Crystal & Space group & Case & Theory & Remark & Substitution energy E_sub [eV] \\
\hline
ZnS & Cm & S-site P (site 4 of 5), 1 in 15 & GGA-PBE & - & 2.3 \\
PdNiSi & P31m & Sb substituting for Si (next to 6 Ni and 3 Pd), 1 in 9 & r²SCAN & - & 1.9 \\
Ti₂CN & Pmmn & N-site S, 1 in 8 & GGA-PBE & doubtful: it includes the strain energy of another functional's geometry & 2.3 \\
Al₄CuPt & I422 & Al-site Cd, 1 in 16 & RPBE & doubtful: it includes the strain energy of another functional's geometry & 0.7 \\
LiAsSe₂ & C2/m & As-site P, 1 in 8 & r2SCAN+D3(BJ) & - & 0.2 \\
Zn5S4Se & I-4 & Al substituting for Zn (next to 4 S), 1 in 15 & GGA-PBE & - & 1.0 \\
2H-WSe₂ & - & W-site Bi, 1 in 8 & PBE+D3(BJ) & - & 4.9 \\
K₂As₂SnS₆ & P-3 & As-site Si, 1 in 6 & PET-OMat-S (machine-learned potential) & - & -0.1 \\